Simulation summary

r²SCAN+SOC run on Mg4 N2 S1 (Cmcm, No. 63) finished: valence-band spin splitting Δ_v = 0.00 meV, valence-band spin-splitting strength α_v = 0.00 eV Å, conduction-electron spin splitting = 0.00 meV, conduction-band spin-splitting coefficient α = 0.00 eV Å
r²SCAN+SOC run on Ba2 Cu2 Hf1 S5 (C2/m, No. 12) finished: valence-band spin splitting Δ_v = 0.00 meV, valence-band spin-splitting strength α_v = 0.00 eV Å, conduction-electron spin splitting = 0.00 meV, conduction-band spin-splitting coefficient α = 0.00 eV Å
r²SCAN+SOC run on C10H18N2O6 (P21) finished: valence-band spin splitting Δ_v = 2 meV, conduction-electron spin splitting = 0.00 meV
r²SCAN+SOC run on Rb2Sb4O11 (C2/m) finished: valence-band spin splitting Δ_v = 0.00 meV, valence-band spin-splitting strength α_v = 0.00 eV Å, conduction-electron spin splitting = 0.00 meV, conduction-band spin-splitting coefficient α = 0.00 eV Å
r²SCAN+SOC run on N2 O5 Zr4 (I4cm, No. 108) finished: valence-band spin splitting Δ_v = 0.00 meV, conduction-electron spin splitting = 0.00 meV
r²SCAN+SOC run on C7H10OS4Si (P-1) finished: valence-band spin splitting Δ_v = 0.00 meV, valence-band spin-splitting strength α_v = 0.00 eV Å, conduction-electron spin splitting = 0.00 meV, conduction-band spin-splitting coefficient α = 0.00 eV Å
r²SCAN+SOC run on Ce1 Cl6 Cu2 (R3, No. 146) finished: valence-band spin splitting Δ_v = 30 meV, conduction-electron spin splitting = 2 meV
r²SCAN+SOC run on F1 O12 Sc3 Se4 (P6_3, No. 173) finished: valence-band spin splitting Δ_v = 6 meV, valence-band spin-splitting strength α_v = 0.08 eV Å, conduction-electron spin splitting = 30 meV
r²SCAN+SOC run on Ba2 O8 Sr1 V2 (R3m, No. 160) finished: valence-band spin splitting Δ_v = 0.00 meV, conduction-electron spin splitting = 0.00 meV
r²SCAN+SOC run on Cs1 I6 K5 (C2/m, No. 12) finished: valence-band spin splitting Δ_v = 0.00 meV, valence-band spin-splitting strength α_v = 0.00 eV Å, conduction-electron spin splitting = 0.00 meV, conduction-band spin-splitting coefficient α = 0.00 eV Å
r²SCAN+SOC run on C11H14BrNO3S (P-1, No. 2) finished: valence-band spin splitting Δ_v = 0.00 meV, valence-band spin-splitting strength α_v = 0.00 eV Å, conduction-electron spin splitting = 0.00 meV, conduction-band spin-splitting coefficient α = 0.00 eV Å
r²SCAN+SOC run on C9H8AgN5O3S2 (P21) finished: valence-band spin splitting Δ_v = 5 meV, valence-band spin-splitting strength α_v = 0.06 eV Å, conduction-electron spin splitting = 4 meV
r²SCAN+SOC run on Ga1 H4 K1 (P4_2/nmc, No. 137) finished: valence-band spin splitting Δ_v = 0.00 meV, valence-band spin-splitting strength α_v = 0.00 eV Å, conduction-electron spin splitting = 0.00 meV, conduction-band spin-splitting coefficient α = 0.00 eV Å
r²SCAN+SOC run on Bi12TiO20 (I23) finished: valence-band spin splitting Δ_v = 1 meV, conduction-electron spin splitting = 140 meV
r²SCAN+SOC run on Li2BeGeO4 (I-4) finished: valence-band spin splitting Δ_v = 0.00 meV, conduction-electron spin splitting = 0.00 meV
r²SCAN+SOC run on Al2 Se6 Zn3 (R3, No. 146) finished: valence-band spin splitting Δ_v = 26 meV, conduction-electron spin splitting = 0.00 meV, conduction-band spin-splitting coefficient α = 0.08 eV Å
r²SCAN+SOC run on Fr2 Hf1 Li2 Te4 (C222, No. 21) finished: valence-band spin splitting Δ_v = 4 meV, valence-band spin-splitting strength α_v = 0.13 eV Å, conduction-electron spin splitting = 7 meV, conduction-band spin-splitting coefficient α = 0.11 eV Å
r²SCAN+SOC run on Ba(OH)2·H2O (Pmc2_1, No. 26) finished: valence-band spin splitting Δ_v = 6 meV, valence-band spin-splitting strength α_v = 0.12 eV Å, conduction-electron spin splitting = 0.00 meV
r²SCAN+SOC run on Ca1 Ce1 Ge1 O5 (C2/c, No. 15) finished: valence-band spin splitting Δ_v = 0.00 meV, valence-band spin-splitting strength α_v = 0.00 eV Å, conduction-electron spin splitting = 0.00 meV, conduction-band spin-splitting coefficient α = 0.00 eV Å
r²SCAN+SOC run on GaTeBr (Cmc21) finished: valence-band spin splitting Δ_v = 41 meV, valence-band spin-splitting strength α_v = 0.99 eV Å, conduction-electron spin splitting = 33 meV
r²SCAN+SOC run on Au1 Ge1 Rb1 Se3 (C2/m, No. 12) finished: valence-band spin splitting Δ_v = 0.00 meV, valence-band spin-splitting strength α_v = 0.00 eV Å, conduction-electron spin splitting = 0.00 meV, conduction-band spin-splitting coefficient α = 0.00 eV Å
r²SCAN+SOC run on Ag1 Nb3 O8 (Ibam, No. 72) finished: valence-band spin splitting Δ_v = 0.00 meV, valence-band spin-splitting strength α_v = 0.00 eV Å, conduction-electron spin splitting = 0.00 meV, conduction-band spin-splitting coefficient α = 0.00 eV Å
r²SCAN+SOC run on B1 K1 S3 Tl2 (P2_1/m, No. 11) finished: valence-band spin splitting Δ_v = 0.00 meV, valence-band spin-splitting strength α_v = 0.00 eV Å, conduction-electron spin splitting = 0.00 meV, conduction-band spin-splitting coefficient α = 0.00 eV Å
r²SCAN+SOC run on Na3Sc3SnO8 (R-3m) finished: valence-band spin splitting Δ_v = 0.00 meV, valence-band spin-splitting strength α_v = 0.00 eV Å, conduction-electron spin splitting = 0.00 meV, conduction-band spin-splitting coefficient α = 0.00 eV Å
r²SCAN+SOC run on I2 Nb1 Se1 Te1 (C2/m, No. 12) finished: valence-band spin splitting Δ_v = 0.00 meV, valence-band spin-splitting strength α_v = 0.00 eV Å, conduction-electron spin splitting = 0.00 meV, conduction-band spin-splitting coefficient α = 0.00 eV Å
r²SCAN+SOC run on Ag1 Br6 Li2 Sb1 (R3, No. 146) finished: valence-band spin splitting Δ_v = 16 meV, valence-band spin-splitting strength α_v = 0.18 eV Å, conduction-electron spin splitting = 58 meV, conduction-band spin-splitting coefficient α = 0.23 eV Å
r²SCAN+SOC run on C12H24CaCl2N6O7 (C2, No. 5) finished: valence-band spin splitting Δ_v = 0.00 meV, conduction-electron spin splitting = 0.00 meV
r²SCAN+SOC run on Ba2 N3 W1 (P-1, No. 2) finished: valence-band spin splitting Δ_v = 0.00 meV, valence-band spin-splitting strength α_v = 0.00 eV Å, conduction-electron spin splitting = 0.00 meV, conduction-band spin-splitting coefficient α = 0.00 eV Å
r²SCAN+SOC run on Br1 Cl3 Nb1 (C2/m, No. 12) finished: valence-band spin splitting Δ_v = 0.00 meV, valence-band spin-splitting strength α_v = 0.00 eV Å, conduction-electron spin splitting = 0.00 meV, conduction-band spin-splitting coefficient α = 0.00 eV Å
r²SCAN+SOC run on Au1 Ba2 P3 (P2_1/c, No. 14) finished: valence-band spin splitting Δ_v = 0.00 meV, valence-band spin-splitting strength α_v = 0.00 eV Å, conduction-electron spin splitting = 0.00 meV, conduction-band spin-splitting coefficient α = 0.00 eV Å
r²SCAN+SOC run on Cl6 Ga1 In1 Th1 (P-31c, No. 163) finished: valence-band spin splitting Δ_v = 0.00 meV, valence-band spin-splitting strength α_v = 0.00 eV Å, conduction-electron spin splitting = 0.00 meV, conduction-band spin-splitting coefficient α = 0.00 eV Å
r²SCAN+SOC run on Ag1 Bi1 S4 Sn1 (Imma, No. 74) finished: valence-band spin splitting Δ_v = 0.00 meV, valence-band spin-splitting strength α_v = 0.00 eV Å, conduction-electron spin splitting = 0.00 meV, conduction-band spin-splitting coefficient α = 0.00 eV Å